DFT results

ordered TaW0.5Mo0.5 (P4/mmm, #123)
functional: r2SCAN
unit cell dimension a: 3.219 angstrom
c-axis lattice parameter: 6.447 angstrom
D_calc: 15.95 g/cm3
mean nearest-neighbor separation: 2.787 angstrom

FeGeRuTi (F-43m, #216), under uniaxial strain of -1.5% in the [001] direction
functional: HSE06
calculated lowest direct band-gap energy E_dir: 1.383 eV
E(ε) − E(0): 3.327 meV atom⁻¹
longitudinal stress in uniaxial tension (+) or compression (−): -5.627 GPa

yttrium oxide bromide (R-3m, #166)
functional: HSE06+D3
average volume per atom: 21.1 Å³ per atom

Rh3Ti2W (P4/mmm, #123)
functional: HSEsol
calculated E_g: 0.00 eV